DFT results

| formula | symmetry | case | theory | remark | result |
|---|---|---|---|---|---|
| a-In–Ga–Zn–O with cation ratio In:Ga:Zn = 2:1:1 | - | O atom (bonded to 3 In and 1 Zn; 3.16 Å from the defect) at an O vacancy (charge 0; the missing O was bonded to 1 Ga and 2 Zn; nearest metals Ga at 1.6 Å, Zn at 1.6 Å, Zn at 2.8 Å, Zn at 3.0 Å and Zn at 3.3 Å) | r2SCAN | not checked against measurements; a learned potential made the glass; with the core hole its sign may differ | initial-state oxygen 1s core-electron binding energy minus its mean value in the film without defects -0.19 eV; O 1s binding energy shift in the initial-state approximation, relative to the same atom without the defect 0.06 eV |
| amorphous InGaZnO4 (quenching rate = 270 K/ps) containing one interstitial H2 molecule | - | sites beside voids, averaged | HSE06 + transition-state theory with r²SCAN prefactors | a learned potential made the glass; not checked against measurements | log10 of the lowest-barrier hop rate per second for H2 migration, charge 0, at 100 °C 2.9; log10 of the lowest-barrier hop rate per second for H2 migration, charge 0, at 250 °C 5.6; log10 of the lowest-barrier hop rate per second for H2 migration, charge 0, at 400 °C 7.1 |
| amorphous Al2O3 surface with an OH density of 7.2 nm⁻² | - | full inhibitor layer of ethanol (bound by EtOH + OH* → C2H5O* + H2O), inhibitor coverage 5.4 nm⁻² (molecules), 1.11 nm² cell | optB88-vdW//r²SCAN+rVV10 | r2SCAN+rVV10 missed its lab check on layers' densities and losses; one patch of a glass that a learned potential made; the slab has a lower form | average energy change of the reaction per molecule -0.14 eV; reaction energy for reinstating the most weakly bound molecule in the layer -0.01 eV |
| pair of neutral Tl and Bi atoms in vacuum | - | lowest state found, referenced to the free atoms | scalar-relativistic ωB97M-V | not checked against measurements; lacks spin-orbit coupling, which matters here | E_int at R = 1.2 Å 182.4 eV; E_int at R = 1.3 Å 118.1 eV; E_int at R = 1.4 Å 76.94 eV; E_int at R = 1.5 Å 50.26 eV; E_int at R = 1.6 Å 32.81 eV; E_int at R = 1.8 Å 13.71 eV |
| free-standing monolayer 1H-WS2 with O in place of one S of the upper face | - | in-plane supercell, number of atoms = 81 | r²SCAN+rVV10 | - | highest filled level relative to the vacuum (upper face) -5.95 eV; lowest empty level relative to the vacuum (upper face) -4.04 eV |
| gaseous W(NH3)⁺ | - | cation of: amminetungsten | ωB97M-V//ωB97X-D3(BJ) | - | ground-state 2S + 1 value 6 |
| gas-phase dissociation Rh(C5Me5)(C2H4)⁻ → Rh(C2H4)⁻ + C5Me5 | - | - | ωB97M-V//ωB97X-D3(BJ) | not checked against measurements; spin-contaminated | dissociation energy at 0 K 3.62 eV |
| the gas-phase dissociation WCp(CO) → WCp + CO | - | - | PBE0-D3(BJ)//ωB97X-D3(BJ) | not checked against measurements; a ground state's spin is unsure; a structure keeps a stray imaginary mode | dissociation energy at 0 K 2.57 eV |
| clean TiN (100) facet | - | (1-ethyl-1,4-cyclohexadiene)(ethylbenzene)ruthenium adsorbed on a full inhibitor layer of butanal (bound by butanal → C4H7O* + ½ H2; 5.6 per nm²), 1.78 nm² supercell, gas pressure 10 Pa | transition-state theory on rev-vdW-DF2//r²SCAN+rVV10 | not checked against measurements; its electronic state is in doubt; with estimated vibrations | log10 θeq of the intact molecule at 250 °C, neglecting reactions -10.8 |
| dissociation of adsorbed SiBr2Cl2 into SiBrCl2* and Br* on Si-terminated NbSi2(10-12) | - | - | harmonic transition-state theory on rev-vdW-DF2 | this method missed its lab check on barriers | base-10 logarithm of the forward reaction rate constant in s⁻¹ at 200 °C 9.4; base-10 logarithm of the forward reaction rate constant in s⁻¹ at 300 °C 10.0; base-10 logarithm of the forward reaction rate constant in s⁻¹ at 400 °C 10.4; base-10 logarithm of the per-site reverse rate constant in s⁻¹ at 300 °C and unit coverages -3.1; log10 of the reaction probability per gas-surface collision at 300 °C -3.3 |
| C2H6 bound to the Si-terminated (210) face of HfSi (unit cell with b < c < a) | - | - | r²SCAN+rVV10//rev-vdW-DF2 | the same calculation in rev-vdW-DF2 missed its lab check on binding energies | ΔG_ads (harmonic approximation, 200 °C, 10 Pa) 0.57 eV; ΔG_ads (harmonic approximation, 300 °C, 10 Pa) 0.78 eV; ΔG_ads (harmonic approximation, 400 °C, 10 Pa) 0.98 eV |
| nickel segregated at the Cu(111)∥Ru(0001) coincidence interface | - | 1 solute per 0.72 nm², 13:12 surface unit cell match, twist angle 16.1°, Ru strain -2.7% and -2.7% | PBEsol | the same calculation in r2SCAN missed its lab check; an idealized interface, with no sites tried inside the Ru; the conductor would break within itself first | ΔW_sep per solute atom (Rice-Wang), solute on the Ru fracture surface, negative for embrittlement 0.89 eV |
| W(110) (clean surface) | - | reaction MoCp2H2 → MoH(C5H5)2* + H* (MoCp2H2 = bis(cyclopentadienyl)dihydridomolybdenum) at a full inhibitor layer of butanethiol (bound by BuSH → C4H9* + S* + ½ H2; 2.7 per nm²), in-plane cell area 1.48 nm² | r²SCAN+rVV10 | not checked against measurements; a spectator ligand has slipped on or left its metal; the inhibitors move aside, over an unknown barrier | adsorbed-product state energy with respect to the isolated reactants -0.59 eV |
| dissociative (e,2e) reaction of gas-phase MoO(OH) leading to neutral Mo(OH) and the O⁺ ion | - | - | ωB97M-V//ωB97X-D3(BJ) | not checked against measurements | 0 K thermochemical threshold energy 20.29 eV |
| self-trapped holes (a peroxide at charge +2) in amorphous Ga2O3 | - | on atoms within a few Å of an O site at the top of the valence band, originally bonded to Ga at 1.80 Å, Ga at 1.87 Å, Ga at 2.13 Å | r2SCAN | a learned potential made the glass; not checked against measurements, and a related check on crystals missed; a single hole may be bound too weakly; one site in one model; the holes would rather be in the valence band | effective correlation energy U -0.32 eV |
| interstitial Mo in amorphous NbN | - | largest-void insertion with ionic relaxation, mean of the per-site values | r2SCAN | this method missed its lab check; a learned potential made the glass; the glass settled further at some sites; other atoms move most in some hops; single hops understate the barrier to diffusion | minimum migration energy for one hop 1.74 eV; saddle-point solution energy of the lowest-barrier hop vs. bulk Mo 2.62 eV |
| ScSi | Cmcm | Sc randomly substituted for Si, 6.2 defects per 100 lattice sites, i.e. 12% of the Si sublattice, static lattice, directionally averaged | PBEsol + Kubo-Greenwood | not checked against measurements | residual electrical resistivity 159 uOhm cm; residual electrical resistivity normalized by defect concentration 25 μΩ cm per % of sites |
| substitutional C impurity at a lattice site 2.2 Å beneath the (111) surface of Ir | - | structural relaxation displaces carbon from the site | rev-vdW-DF2 | this method missed its lab check on pure metals | ΔE for host + CH4(g) → host with C in place of one Ir + 2 H2(g) + Ir(s) 3.60 eV; segregation energy relative to the equivalent site 4.4 Å below the surface (negative if this site is favored) -0.97 eV |
| gas-phase dissociative ionization e⁻ + Rh(C5Me5)(CO) → Rh(CO) + C5Me5⁺ + 2 e⁻ | - | - | ωB97M-V//ωB97X-D3(BJ) | not checked against measurements; a ground state's spin is unsure | 0 K thermochemical threshold energy 9.61 eV |
| two CsCl-type RuAl(110) crystals separated by 3 atomic planes of rock-salt TaN(111) with Ta termination | - | written from the bottom layer up, lattice-matched with 8:12:8 surface cells, strains up to 3%, close-packed rows misoriented by 7° at the lower interface and 7° at the upper | r2SCAN | this method missed its lab check; an idealized interface; it has moments that may be an artifact | work of adhesion between TaN and upper RuAl 5.31 J/m2 |
| amorphous In-Ga oxide (In:Ga = 3:1) | - | O atom (neighbours In at 2.03 Å (which has 4 O), In at 2.07 Å (5 O), In at 2.20 Å (6 O); 2.48 Å from the defect) at an O vacancy (charge +1; the missing O was bonded to 2 In and 1 Ga; nearest metals Ga at 1.8 Å, In at 2.1 Å, In at 2.7 Å, In at 2.9 Å and In at 3.7 Å) | HSE06 on r²SCAN geometries | not checked against measurements; a learned potential made the glass; this form is never the stable one in HSE06 | ¹⁷O isotropic hyperfine coupling constant -27.8 MHz; smallest-magnitude principal value of the ¹⁷O hyperfine tensor -18.9 MHz; oxygen-17 principal hyperfine parameter A of intermediate magnitude -19.1 MHz; oxygen-17 principal hyperfine parameter A of largest magnitude -45.5 MHz |
| bare Mo(110) | - | O atom (in CH3O; bonded to C, and to 3 Mo of the surface) of reacted MeOH (split into CH3O (on Mo) and H (on Mo)), coverage 0.89 per nm² | RPBE ΔSCF on r²SCAN+rVV10 geometries | other products may be lower | O 1s XPS peak position on a Fermi-referenced binding-energy scale calibrated with one measured line 532.23 eV |
| c-In2O3 | - | Ir incorporated on the In sublattice (Ir_In), charge-state-specific ground-state geometry | r2SCAN | the supercell may bias an open shell's anisotropy; not checked against measurements | lowest (most negative or least positive) strain derivative of the formation energy among defect orientations, (001) biaxial tension, charge state +1, Fermi level at the valence band maximum 43 meV/%; largest (most positive) strain derivative of the formation energy among defect orientations, (001) biaxial tension, charge state +1, Fermi level at the valence band maximum 72 meV/%; rate of change of the formation energy with uniaxial-stress tensile strain along [110], q = +1, Fermi energy at the valence band edge, lowest value over orientations 13 meV/%; upper limit over orientations of the formation energy vs. tensile strain slope, uniaxial stress along [110], charge +1, Fermi energy at the valence band edge 27 meV/% |
| MoOI4 on Si-terminated tetragonal MoSi2(112) | - | - | RPBE//rev-vdW-DF2 | the same calculation in rev-vdW-DF2 missed its lab check; the surface itself rearranges; some starts fell apart, so it may be short-lived | energy of adsorption (negative = exothermic) -2.41 eV; formation energy relative to Mo(s), HI(g), H2O(g) and H2(g) -3.31 eV |
| reaction 3 RhCl(PF3)2(g) + 11/2 SiH3CH3(g) → Rh3Si4(s) + 6 PF3(g) + 3/2 SiCl2(g) + 33/4 H2(g) + 11/2 CH3(g) | - | - | ωB97M(2) with measured sublimation enthalpies and rev-vdW-DF2's formation energy of the solid | the same calculation in ωB97M-V missed its lab check | ΔHr at 298 K 5.50 eV |
| m-HfO2 | - | As incorporated on the Hf sublattice (As_Hf), charge -2, spin 1/2, about C1 symmetry, nucleus: O with 2 Hf at 1.96 to 1.97 Å, 2.6 Å from the atom with the most spin | HSE06 | this charge is never the stable one | smallest-magnitude principal value of the ¹⁷O hyperfine tensor -26.4 MHz; oxygen-17 hyperfine interaction tensor eigenvalue with the middle absolute value -26.6 MHz; oxygen-17 hyperfine interaction tensor eigenvalue farthest from zero -41.5 MHz; core correction A1c to the ¹⁷O Fermi-contact hyperfine coupling 3.64 MHz |
| fully strained (unrelaxed in-plane) epitaxial Rh layer on Fe(100) | - | - | r²SCAN+rVV10 | this method missed its lab check on wetting; the program warned about an electronic state | energy per atom to add ML 3, referenced to strain-free bulk metal 0.06 eV |
| Si | - | interstitial Be atom (Be_i), charge-state-specific ground-state geometry | HSE06 | - | isotropic elastic dipole in charge state +2 with the Fermi level at the VBM (positive for lattice expansion) 2.3 eV |
| 2nd intermediate in Si-Ge cleavage with OH⁻(aq) as the etching species and the SiH(SiH3)2-GeH3 cluster standing in for SiGe | - | 3 further explicit waters, etchant at 1 mol/L, associative path; at this point: with the bond broken and a new group on the center | ωB97M-V/SMD//B3LYP-D4 | - | Wiberg bond index (WBI) for the Si-Ge bond to the departing group 0.26; charge of the central Si in Knizia's intrinsic atomic orbital scheme 0.60 e; charge of the departing Ge atom in the intrinsic atomic orbital basis -0.27 e; WBI(Si–O, new bond) 0.61 |
| perovskite compound CaTiO3 | - | (111) film clamped to the lattice of SrRuO3, space group Pc, pseudocubic axes a ≤ b ≤ c, single domain at 0 K and fixed strain | r²SCAN+rVV10 with PBEsol's Born charges and ε∞ | this method missed its lab check; the field probably drives it into or near another form; the cell is polar, so this may be a frozen ferroelectric's response; r2SCAN+rVV10 overestimates undoped CaTiO3's permittivity | through-thickness large-signal dielectric constant κ for a ±1 MV/cm field swing 219; out-of-plane induced polarization at 1 MV/cm (stiffer sense) 10.86 μC/cm2; energy stored per unit volume at a through-thickness field of 1 MV/cm of the stiffer polarity 5.24 J/cm³ |
| reaction PO(g) → P(g) + O(g) | - | - | B2GP-PLYP-D3(BJ)//ωB97X-D3(BJ) | not checked against measurements | dissociation energy at 0 K 6.04 eV |
| gaseous Mg(acac)2(AsH3) | - | acac: acetylacetonato | PBE0-D3(BJ) | - | shortest Mg–O bond distance between the central atom and a ligand 1.940 Å; longest center-to-ligand Mg-O distance 1.943 Å; d(Mg-As), centre to ligand 3.837 Å; intrinsic atomic orbital partial charge on the central magnesium 1.66 e; Bader partial charge on the Mg centre 1.77 e |